Q: What does r²SCAN give for an In atom (bonded to 6 O; 3.48 Å from the defect) at interstitial H (charge +1; as a hydroxyl; nearest metals In at 2.4 Å, Zn at 2.5 Å, Zn at 2.6 Å, In at 2.6 Å and Ga at 2.7 Å) in amorphous InGaZnO4 (a-InGaZnO4) (remark: not checked against measurements; a learned potential made the glass; without the cell's charged background, about 0.2 eV higher per unit of positive charge; with the core hole its sign may differ)?
A: The initial-state In 1s binding-energy shift (relative to its element's mean in the defect-free film) is 0.15 eV and the initial-state In 1s binding-energy shift (relative to the same atom without the defect) is 0.05 eV.